Simulation summary

| crystal | space group | system | functional | remark | result | experiment |
|---|---|---|---|---|---|---|
| Li2CoSi3 | P63/mmc | spin-orbit: if heavy | r2SCAN with the coupling to phonons | - | Sommerfeld coefficient γ (r2SCAN, SOC-corrected where applicable) 5.34 mJ/(mol K²) | - |
| kagome Fe3Sn2 | R-3m | - | DFT (r2SCAN) | - | crystallographic density D_x 8.19 g/cm3; formation energy with respect to competing phases 70 meV atom⁻¹; cohesion energy 4.03 eV per atom; electronic density of states at the Fermi level N(E_F) 0.53 per eV per atom | - |
| Zn2Pt2SnO8 | Cmc21 | - | DFT (r2SCAN) | - | shear modulus 57 GPa; Young's modulus of elasticity 151 GPa | - |
| Ni(NO3)2 | P21/c | - | r2SCAN+U | - | bulk modulus 41 GPa | - |
| CaNb2CN2 | R-3m | - | anisotropic Eliashberg theory in r2SCAN | - | T_c (anisotropic Eliashberg, r2SCAN, any SOC correction included) 0.0 K | - |
| CaCu4Au (30-31) | P-6m2 | - | DFT (r2SCAN) | - | surface energy per unit area 1.24 J m-2 | - |
| altaite (lead telluride) | - | - | HSE06 with spin-orbit coupling where it matters, averaged at 300 K | - | HSE06 mean hole effective mass m_h* 0.06 m_0 | hole mass 0.2 m_e (halite, 300 K) |
| Co20Si3B6 | Fm-3m | - | DFT (r2SCAN) | - | bulk modulus 242 GPa | - |
| ScV3B8 (11-28) | P6/mmm | - | DFT (r2SCAN) | - | work function 4.41 eV | - |
| Sm2O2(O2) | C2/m | - | hybrid DFT (HSE06) | 4f levels left out | calculated minimum direct energy gap 5.63 eV | - |
| YInSe3 | R3m | - | r2SCAN+rVV10 | - | atomic volume 28.6 Å3/atom | - |
| α-strontium cyanamide | - | - | r2SCAN+rVV10 | - | dn_avg/dP 7.69 10⁻³ per GPa; largest stress-optical coefficient 50.2 per TPa; maximum acousto-optical figure of merit n⁶p²/(ρv³) for longitudinal sound waves 9.40 10⁻¹⁵ s³/kg; Brillouin figure (n⁷p²/ρv)_max 378.4 10⁻⁹ m² s/kg | - |